DFT results

Q: What does r2SCAN give for Pb3O4 (C2/m)?
A: The net magnetic moment is 0.0 μB/atom.